r2SCAN gives the (0001) surface of Zr17N18 (R-3m) (remark: on (0001), O nearest to Zr, H to N) an E_a(H₂O* dissociation, r2SCAN) of 0.14 eV and a r2SCAN saddle-point energy for H₂O dissociation of -0.23 eV. evGW0 from r²SCAN gives NaLi2Sb (Fm-3m) an evGW0 direct band gap of 3.09 eV. r2SCAN predicts that LaPtAs (P6₃/mmc) has a theoretical E_g of 0.00 eV. r2SCAN predicts that Ni₅Pt₃O₁₂ (P1) has a cell volume per atom of 9.7 Å³/atom. band alignment (HSE06, as a correction to r²SCAN) predicts that the La₂Hf₂O₇(001) surface (P2₁) (against: InP) has a HSE06 conduction band offset relative to InP of 3.41 eV, a HSE06 VBO for holes coming from InP of 1.11 eV and a barrier height min(Φ_e, Φ_h) from InP at the HSE06 level of 1.11 eV. r²SCAN+rVV10 predicts that SnSe₂ (P1̄) has a shear modulus G of 18 GPa and a Young's modulus of 46 GPa. r²SCAN+rVV10 predicts that Cs₃SiB₁₁H₂ (I4mm) has a cell volume per atom of 14.2 Å³/atom. r2SCAN predicts that Sr₃Ir₈Ge₇Si (Amm2) has a cell volume per atom of 18.6 Å³/atom. r2SCAN gives Cu₂SnBr₅ (I4/m) a cell volume per atom of 28.1 Å³/atom. r2SCAN predicts that FeGa₂ (P4/mmm) has a magnetic moment per atom of 0.00 μB per atom. r2SCAN gives La2N3H3 (Pnma) a theoretical E_g^dir of 2.14 eV. r2SCAN predicts that ordered In₀.₅Ga₁.₅O₃ (P1̄) has a shear modulus G of 68 GPa and a Young's modulus of 180 GPa. r²SCAN with the RPA's correction gives neutral V_O in wolframite-type MgWO₄ (P2/c) a formation energy of a neutral O vacancy including the random phase approximation correction of 5.60 eV. r2SCAN predicts that Heᵢ in Sc₃HfN (P6₃/mmc) has an E_bind (single He interstitial) of -1.51 eV, a volume occupied by a single inserted He atom of 3.5 Å^3 and a total magnetic moment of the cell with one extra He atom relative to the pristine cell of 0.16 Bohr magnetons. r²SCAN+rVV10 predicts that La5Ni2PtGa2Si3BrF (P3m1) has an E_form of -1.30 eV atom⁻¹. r2SCAN gives the (113) surface of LiTa3Os4 (P4/mmm) a work function of 4.29 eV.